{"compound": "initially adsorbate-free Al(111) slab with O added at an areal density of 14.5 nm⁻²", "system": "recoil ejection of O from the surface, momentum imparted along the outward normal to the topmost atom, O, held to the surface by 3 O-Al bonds, 0.83 nm² surface cell at 0 K", "method": "r²SCAN", "remark": "this method missed its lab check on differences between elements' cohesive energies", "vertical dissociation energy for removing a neutral oxygen atom at fixed geometry [eV]": 8.67}
{"compound": "zinc-blende InP", "space_group": "F-43m", "system": "Mg on In's site next to a vacancy of P, charge +1, spin 1/2, about C3v symmetry, nucleus: P with 4 In at 2.52 to 2.59 Å, 2.52 Å from the atom with the most spin, mean of 6 alike", "method": "r2SCAN on HSE06 geometries", "remark": "this charge is never the stable one; the isotropic part lacks core polarization", "isotropic ³¹P hyperfine coupling constant [MHz]": 15.2, "b(³¹P) (A∥ = a + 2b) [MHz]": 5.83}
{"compound": "(In, Ta) co-doped BaTiO₃ perovskite (1 In and 1 Ta on Ti sites per 8 f.u.)", "system": "most stable ordering identified (Cm), optimized at zero stress", "method": "r2SCAN+rVV10", "remark": "not checked against measurements", "oxygen character of the valence-band-edge states": 0.99, "Ti character of the CBM": 0.77, "Ta character of the CBM": 0.14, "O character of the CBM": 0.07}
{"compound": "C", "space_group": "Fd3̄m", "system": "O–B complex (O_C–B_C), charge 0, spin 1/2, about Cs symmetry, nucleus: C with 3 C at 1.48 Å, with the most spin", "method": "r2SCAN on HSE06 geometries", "remark": "in a test radical the isotropic part was over 25% off the all-electron value", "isotropic ¹³C hyperfine coupling constant [MHz]": 205, "b(¹³C) (where A∥ = a + 2b) [MHz]": 81.7}
{"compound": "hydroxylated (1̄11) surface of monoclinic HfO₂ with 2.3 terminal and 2.3 bridging OH groups per nm²", "system": "N atom (bonded to 2 C and Zr, and to Hf of the surface) of intact adsorbed ZrCp(NMe2)3, adsorbed at an areal density of 0.76/nm²", "method": "HSE06 ΔSCF on r2SCAN+rVV10 geometries", "remark": "not checked against measurements", "N 1s core-level binding-energy shift relative to N bonded to 2 C and Zr in gaseous ZrCp(NMe2)3, averaged over 3 such atoms [eV]": 0.39}
{"compound": "fluorinated bixbyite Y₂O₃(111) with a bridging fluorine density of 3.1 × 10¹⁴ cm⁻²", "system": "C atom (in CHO2; bonded to H and 2 O) of reacted HCOOH (split into CHO2 (on Y) and H (on O)), adsorbed at an areal density of 0.52/nm²", "method": "PBEsol ΔSCF on r2SCAN+rVV10 geometries", "remark": "its lab check passed, but had no case like this; other products may be lower; less sure, as electrons probably drifted into a level that the hole pulls down", "C 1s binding energy (referenced to the vacuum level of the adsorbate-free surface, calibrated to one measured line) [eV]": 293.31}
{"compound": "α-cristobalite SiO₂(101) surface with 4.9 single silanol groups per nm²", "system": "band of the Si-O stretch of OH bonded to Si (mixed with the bend of OH bonded to Si; the lower in wavenumber of 2 such; 2 modes per cell) at the reacting site after the step O-H* + SiMe3(OEt) → O-SiMe2(OEt)* + CH4, computational cell 1.6 nm² in area", "method": "GGA-PBEsol", "remark": "the product may have lower forms", "d_avg of the bonds involved in the stretching mode [Å]": 1.631}
{"compound": "overlayer of Al₂O₃ on (001)-oriented In₀.₅Ga₀.₅As terminated by arsenic atoms", "system": "added O atom (bonded to 1 Ga at 1.82 Å and 1 In at 2.03 Å with an angle of 132°; 1.6 Å into the In0.5Ga0.5As from the interface) at an As dangling bond (backed by one As, one Ga and one In) with O in place of the As (charge -2; 1.6 Å into the In0.5Ga0.5As from the interface) in a stack", "method": "r2SCAN ΔSCF on HSE06 geometries", "remark": "atoms' shifts narrowly missed their lab check; one small model of the interface; the alloy is an ordered stand-in; includes a wider rearrangement of the stack; includes this model's interface dipole", "O 1s binding energy shift relative to the average inside the defect-free amorphous Al₂O₃ [eV]": -4.01}